At the DFT-r2SCAN level, orthorhombic CoRhSb2 (No. 51) shows a net magnetization of 0.00 μB per atom. According to r2SCAN+U+rVV10, monoclinic NaNiAl3Cl12 (No. 14) has a net magnetization of 0.12 μB per atom.